Calculated properties

Crystal, Symmetry, Case, Theory, Result
Heusler MnCo2Si, Fm-3m, "Ga substituting for Si, 1 in 8", r2SCAN+rVV10, density of states within about 0.4 eV of the Fermi level 0.330 states/eV per atom; spin polarisation near the Fermi level 79.63 %; net spin moment of the cell 39.01 μB; largest spin moment on one atom 3.134 μB
La₂Ir₃Ni, "R3̄m, rhombohedral", -, N12, density of states within about 0.4 eV of the Fermi level 0.714 states/eV per atom
CuAu-type NbIr, -, "zirconium substitutional on niobium, 1/16 substitution", HSE06 hybrid DFT, density of states within about 0.4 eV of the Fermi level 0.652 states/eV per atom
TaNb₇P₈, "Cmm2, orthorhombic", -, r2SCAN+SOC, density of states within about 0.4 eV of the Fermi level 0.224 states/eV per atom